With AMSET without the carriers' screening of phonons (r²SCAN's bands fitted to HSE06's, with spin-orbit coupling), we obtain for CsKIn<sub>2</sub>Sb<sub>8</sub> (space group C2) an electron drift mobility μ computed using AMSET at a carrier density of 10¹⁹ cm⁻³ and 600 K of 30 cm²/(V s).